DFT results

Q: What does DFT (r2SCAN) give for ThAg2 (space group P6/mmm)?
A: The Th 6d PDOS at E_F (states/eV/Th atom) is 0.80, the Th 5f PDOS at E_F (states/eV/Th atom) is 0.23 and the Ag 4d PDOS at E_F (states/eV/Ag atom) is 0.032.

Q: What does r2SCAN shifted to the HSE06 gap give for trigonal Er2O2(CN2) (space group P-3m1, trigonal)?
A: The RI at 589 nm (polarization ⊥ c) is 1.85 and the refractive index along the c axis at 589 nm is 2.22.

Q: What does DFT (r2SCAN) give for triclinic YSbO4 (space group P-1, triclinic)?
A: The d_NN(Sb–O) is 1.93 Å and the d_NN(Y–O) is 2.19 Å.

Task: estimate the DFT (r2SCAN) result for rhombohedral Mg2BiSe (space group R-3m, rhombohedral).
Answer: average Bader volume of Mg 6.9 Å³, average Bader volume of Bi 44.9 Å³ and average Bader volume of Se 36.7 Å³

Q: What does DFT (r2SCAN) give for NiRhB (space group Fdd2)?
A: The optical absorption per unit volume of a small spherical particle in water between 400 and 700 nm is 16 μm²/μm³ and the optical absorption per unit volume of a small spherical particle in water between 700 and 1350 nm is 5.5 μm²/μm³.

Q: What does DFT (r2SCAN) give for Ba2LaCu2TaO8 (space group P4/mmm)?
A: The EFG tensor eigenvalue V_zz for Ta is -17.7 ×10²¹ V/m², the η of the EFG at Ta is 0.00, the absolute value of eQV_zz/h at the tantalum nucleus is 1357 MHz and the maximum tantalum nuclear quadrupole resonance (NQR) frequency is 291 MHz.

Task: estimate the DFT (r2SCAN) result for tetragonal Nb4NiGe (space group P4/mcc, tetragonal).
Answer: N(E_F) 0.89 per eV per atom

Task: estimate the DFT (r2SCAN) result for Pd9Cu2Bi (space group P4/mmm).
Answer: imaginary part of the dielectric constant due to interband transitions at 0.5 eV 141, imaginary part of the dielectric constant due to interband transitions at 0.75 eV 86, imaginary part of the dielectric constant due to interband transitions at 1 eV 57, imaginary part of the dielectric constant due to interband transitions at 1.25 eV 42, imaginary part of the dielectric constant due to interband transitions at 1.5 eV 33 and imaginary part of the dielectric constant due to interband transitions at 2 eV 20